crystal & symmetry & case & method & static refractive index in the independent-particle approximation & long-wavelength birefringence in the independent-particle approximation & lab value \\
\hline
monoclinic strontium iron tungstate & - & gap: HSE06, wavelength: 589, thickness: 500 & r2SCAN+U with independent particles and HSE06's gap, at long wavelengths & 2.20 & 0.068 & - \\
SnAg$_{2}$BaS$_{4}$ & I222 & gap: HSE06, wavelength: 589, thickness: 500 & r2SCAN with independent particles and HSE06's gap, at long wavelengths & 2.41 & 0.139 & - \\
Mg15SnB144N16 & R3m & gap: HSE06, wavelength: 589, thickness: 500 & r2SCAN with independent particles and HSE06's gap, at long wavelengths & 2.69 & 0.065 & - \\
Ga$_{2}$MgGeN$_{4}$ & I-42m & gap: HSE06, wavelength: 589, thickness: 500 & r2SCAN with independent particles and HSE06's gap, at long wavelengths & 2.18 & 0.017 & - \\
Ga$_{3}$CuP$_{2}$Se$_{2}$ & P-4m2 & gap: HSE06, wavelength: 589, thickness: 500 & r2SCAN with independent particles and HSE06's gap, at long wavelengths & 2.89 & 0.079 & - \\
boron carbide & Cm & gap: HSE06, wavelength: 589, thickness: 500 & r2SCAN with independent particles and HSE06's gap, at long wavelengths & 2.58 & 0.051 & B4C (trigonal, R-3m): refractive index 3.231 (at 589 nm) \\
ZrRb$_{4}$Te$_{4}$ & P4$_{2}$/nmc & gap: HSE06, wavelength: 589, thickness: 500 & r2SCAN with independent particles and HSE06's gap, at long wavelengths & 2.08 & 0.024 & - \\
KInO2 & R-3m & gap: HSE06, wavelength: 589, thickness: 500 & r2SCAN with independent particles and HSE06's gap, at long wavelengths & 1.86 & 0.074 & - \\
AgInS2 & Pna21 & gap: HSE06, wavelength: 589, thickness: 500 & r2SCAN with independent particles and HSE06's gap, at long wavelengths & 2.45 & 0.024 & AgInS2 (chalcopyrite, I-42d): refractive index 2.5 \\
Sn$_{2}$TiO$_{6}$ & P4$_{2}$/mnm & gap: HSE06, wavelength: 589, thickness: 500 & r2SCAN with independent particles and HSE06's gap, at long wavelengths & 2.08 & 0.118 & - \\
Li12Fe4SbO3(HPO4)3(PO4)4(OH) & P1 & gap: own, wavelength: 589, thickness: 500 & r2SCAN+U with independent particles and r2SCAN+U's gap, at long wavelengths & 1.72 & 0.067 & - \\
Ag2GeO3 & P212121 & gap: HSE06, wavelength: 589, thickness: 500 & r2SCAN with independent particles and HSE06's gap, at long wavelengths & 2.19 & 0.077 & - \\
Ba5Nb4O15 & P-3m1 & gap: HSE06, wavelength: 589, thickness: 500 & r2SCAN with independent particles and HSE06's gap, at long wavelengths & 2.13 & 0.098 & - \\
CaLi$_{2}$O$_{2}$ & P-3m1 & gap: HSE06, wavelength: 589, thickness: 500 & r2SCAN with independent particles and HSE06's gap, at long wavelengths & 1.73 & 0.003 & - \\
GaHg$_{2}$AgTe$_{4}$ & I-42m & gap: HSE06, wavelength: 589, thickness: 500 & r2SCAN+rVV10 with independent particles and HSE06's gap, at long wavelengths & 3.33 & 0.021 & - \\
Zn$_{4}$Se$_{3}$S & P-43m & gap: G0W0, wavelength: 589, thickness: 500 & r2SCAN with independent particles and G0W0's gap, at long wavelengths & 2.37 & 0.000 & - \\